{"compound": "TiNi3 intermetallic", "space_group": "P6_3/mmc, hexagonal", "method": "r²SCAN", "optical absorption per unit volume of a small spherical particle in water between 400 and 700 nm [μm²/μm³]": 7.9, "optical absorption per unit volume of a small spherical particle in water between 700 and 1350 nm [μm²/μm³]": 2.2}
{"compound": "Nb4C3P", "space_group": "P6_3/mmc, hexagonal", "method": "r²SCAN", "optical absorption per unit volume of a small spherical particle in water between 400 and 700 nm [μm²/μm³]": 14, "optical absorption per unit volume of a small spherical particle in water between 700 and 1350 nm [μm²/μm³]": 3.1}
{"compound": "Cu2PdSi (copper palladium silicide)", "space_group": "Cmcm, orthorhombic", "method": "r²SCAN", "optical absorption per unit volume of a small spherical particle in water between 400 and 700 nm [μm²/μm³]": 19, "optical absorption per unit volume of a small spherical particle in water between 700 and 1350 nm [μm²/μm³]": 4.1}
{"compound": "V3Au2 intermetallic", "space_group": "I4/mmm, tetragonal", "method": "r²SCAN", "optical absorption per unit volume of a small spherical particle in water between 400 and 700 nm [μm²/μm³]": 11, "optical absorption per unit volume of a small spherical particle in water between 700 and 1350 nm [μm²/μm³]": 4.0}
{"compound": "Bi2Se (bismuth selenide)", "space_group": "P-3m1, trigonal", "method": "r2SCAN+rVV10", "optical absorption per unit volume of a small spherical particle in water between 400 and 700 nm [μm²/μm³]": 7.6, "optical absorption per unit volume of a small spherical particle in water between 700 and 1350 nm [μm²/μm³]": 3.8}
{"compound": "Mn2ZnC", "space_group": "R3m", "method": "r²SCAN", "optical absorption per unit volume of a small spherical particle in water between 400 and 700 nm [μm²/μm³]": 16, "optical absorption per unit volume of a small spherical particle in water between 700 and 1350 nm [μm²/μm³]": 5.4}
{"compound": "Sc8Ni2Ru intermetallic", "space_group": "C2/m, monoclinic", "method": "r²SCAN", "optical absorption per unit volume of a small spherical particle in water between 400 and 700 nm [μm²/μm³]": 13, "optical absorption per unit volume of a small spherical particle in water between 700 and 1350 nm [μm²/μm³]": 5.6}
{"compound": "MgTiIrPt intermetallic", "space_group": "F-43m, cubic", "method": "r²SCAN", "optical absorption per unit volume of a small spherical particle in water between 400 and 700 nm [μm²/μm³]": 13, "optical absorption per unit volume of a small spherical particle in water between 700 and 1350 nm [μm²/μm³]": 6.6}